DFT results

compound, case, method, remark, result
tetragonal rutile O2Sn, "Tc at the Sn position (Tc_Sn), charge 0, spin 3/2, about D2h symmetry, nucleus: Sn with 6 O at 2.06 to 2.07 Å, 3.19 Å from the atom with the most spin, mean of 2 alike", DD-PBE0 on HSE06 geometries, -, spin-up minus spin-down electron count in the atom's Voronoi cell 0.011 electrons
amorphous Si3N4 with 4.3 NH2 and 4.3 NH per nm², "band of the Si-N stretch of NH bonded to Hf and two Si (one mode per cell) at the reacting site after the step N-H* + Hf(NMe2)4 → N-Hf(NMe2)3* + HNMe2, 1.2 nm² cell", rev-vdW-DF2, "one small patch, and a learned potential made the glass; the product may have lower forms", bond length averaged over the stretching bonds 1.780 angstrom
"GeH2(OH)-GeH3 as a germanium cluster model, Ge-Ge bond oxidized by H2O2(aq) with HCl(aq)", "3 further explicit waters, etchant at 1 mol/L, its parts already together, multistep oxidation", ωB97M-V/SMD//B3LYP-D4, "this method missed its lab check; the change with temperature is unreliable; probably too high, as this functional overestimates saddles with a long O-O bond; ωB97M-V's barriers for Ge and SiGe are far above those from measured etch rates", maximum Gibbs energy rise from the reactants or any on- or off-path minimum to a later transition state at 80 °C 118.4 kJ mol⁻¹; base-10 logarithm of the per-bond Eyring rate in s⁻¹ at 80 °C and a pre-associated etchant concentration of 1 mol L⁻¹ -4.6
gas-phase addition MoO2(acac)2 + BCl3 → MoO(BCl2O)(acac)2Cl, acac: acetylacetonate, transition-state theory with Eckart tunneling on r²SCAN-D4//ωB97X-D3(BJ), "not checked against measurements; overstated, as the saddle lies below the reactants; may be far slower at low pressure", common logarithm of the high-pressure limiting rate coefficient in cm³ molecule⁻¹ s⁻¹ at 100 °C -13.6; common logarithm of the high-pressure limiting rate coefficient in cm³ molecule⁻¹ s⁻¹ at 200 °C -14.1; common logarithm of the high-pressure limiting rate coefficient in cm³ molecule⁻¹ s⁻¹ at 300 °C -14.4; common logarithm of the high-pressure limiting rate coefficient in cm³ molecule⁻¹ s⁻¹ at 400 °C -14.7
reaction Hf(CH3)2Cp2(g) + 2 SiH2I2(g) → HfSi(s) + 2 CpH(g) + SiI4(g) + 1/2 C2H4(g) + H2(g) + CH4(g), -, rev-vdW-DF2, "this method missed its lab check, putting depositions too far uphill", electronic contribution to the reaction energy 0.41 eV; Gibbs free energy of reaction at 200 °C and 1 bar partial pressure of each gas -0.98 eV; Gibbs free energy of reaction at 300 °C and 1 bar partial pressure of each gas -1.27 eV; Gibbs free energy of reaction at 400 °C and 1 bar partial pressure of each gas -1.56 eV
hydroxylated monoclinic HfO2(001) (bridging OH density 7.6 nm⁻²), "band of the antisymmetric Hf-O stretch of OH bonded to two Hf (3 modes per cell) at the reacting site after the step O-H* + HfCl4 → O-HfCl3* + HCl, 1.1 nm² cell", r²SCAN+rVV10, "such values missed their lab check in r2SCAN+rVV10; the product may have lower forms; less sure, as it couples to atoms that were held", "ω_harm (lowest mode of the band) 525 cm^-1; harmonic frequency ω of the band's highest-frequency mode 556 cm^-1; harmonic wavenumber ν̃ probed by a surface-normal electric field 545 cm^-1; band position (harmonic, electric vector parallel to the surface) 553 cm^-1"
H at an interstitial site in a-Ga2O3, 180-atom sample no. 7, r²SCAN + transition-state theory, "a learned potential made the glass; the activation energy is too high, to judge by measurements", "common logarithm of the pre-exponential diffusion constant D₀ in cm² s⁻¹, charge state +1, 100 to 400 °C -2.0"
the gas-phase dissociation AsH(OiPr)2⁺ → AsH(OiPr) + OiPr⁺ (rearranged), -, ωB97M-V//ωB97X-D3(BJ), not checked against measurements, dissociation energy D_0 0.12 eV
amorphous In-Ga-Zn oxide (In:Ga:Zn = 3:2:1), "In atom (bonded to 6 O; 3.70 Å from the defect) at an O vacancy (charge 0; the missing O was bonded to 1 In, 1 Ga and 1 Zn; nearest metals In at 1.8 Å, Ga at 2.5 Å, Zn at 2.6 Å, Zn at 2.7 Å and In at 3.3 Å)", DFT (r2SCAN), not checked against measurements; a learned potential made the glass; it may ionize in a larger cell; with the core hole its sign may differ, In 1s BE shift (initial state only) vs. mean In BE of the defect-free film -0.32 eV; defect-induced initial-state shift in the In 1s binding energy of the same atom 0.07 eV
gaseous MoH2(cyclo[C(CH2CH2)CHCHCHCH])(EtCp), -, ωB97X-D3(BJ), -, dipole moment μ 1.73 D
initially clean Si(100)-p(2×2) buckled-dimer surface with Cl at a coverage of 10.2 × 10¹⁴ cm⁻², "one impact of a neutral 15 eV Ar atom, incident along the normal, on a line that passes 1.55 Å from Cl 0.7 Å below the top and 1.81 Å from Cl 1.9 Å below the top, slab at 0 K, at the moment of the greatest force on the projectile", DFT (r2SCAN), "not checked against measurements; one trajectory, not a mean", potential energy referenced to the undisturbed surface and a distant projectile 3.85 eV
interstitial H in amorphous Ga-Zn oxide (Ga:Zn = 2:1), mean over samples, HSE06 (relaxed in HSE06) + transition-state theory with r²SCAN prefactors, "a learned potential made the glass; the activation energy is too high, to judge by measurements", log10 of the defect diffusion coefficient in cm²/s for charge state +1 at 100 °C -17.5
bare Mo(110) surface, "reaction Hf(NMe2)4 → Hf(NMe2)3* + NMe2* (dissociative adsorption), 1.12 nm² cell", r²SCAN+rVV10, this method missed its lab check on barriers; a higher saddle may lie on the way; the saddle covers only a later part of the step; the saddle covers only part of the step, backward reaction barrier 0.64 eV
"amorphous Si2N2O with 1.7 × 10¹⁴ NH2/cm², 3.4 × 10¹⁴ OH/cm² and 3.4 × 10¹⁴ NH/cm²", "etch step (*NH)(*O)Si(OH)2 + H2O(g) → (*O)Si(OH)3 + *NH2 (H2O breaking the Si-N back bond, with a neighbouring group of the surface as the proton's relay; once the site has reacted with 1 H2O), at the Si that starts bonded to O at 1.62, O at 1.63, O at 1.66 and N at 1.71 Å, whose 1.71 Å bond breaks, 1.18 nm² cell", rev-vdW-DF2//r²SCAN+rVV10, "not checked against measurements; its edge-sharing tetrahedra may be unusually reactive; one patch of a glass that a learned potential made; one site of one small amorphous model; the surface is metastable, as it has a lower form", ΔE (separated reactants → product) 0.87 eV
an O vacancy near the interface of amorphous Al2O3 on monolayer MoS2, "6.2 Å into the amorphous Al2O3 from interface 1, total charge 0, reaction: the O vacancy + H2 → 2 H on its cations", HSE06+D3(BJ), "one path at one site in one model; may include a change elsewhere in the stack; more than one step, with one saddle converged; not checked against measurements", energy of the transition state with respect to the neutral site plus free H2 0.75 eV
interstitial O in amorphous In-Ga-Zn oxide (In:Ga:Zn = 10:1:1), "at a site where it rests at charge 0 as a peroxide ion, with O bonded to Ga at 1.86 Å, In at 2.40 Å, and O bonded to Zn at 2.19 Å, In at 2.20 Å, In at 2.22 Å, Fermi level at the conduction band minimum, against ½O2", DFT (r2SCAN), "a learned potential made the glass; not checked against measurements, and a related check on crystals missed; one site in one model; a lower form exists", formation energy in charge state -2 -0.65 eV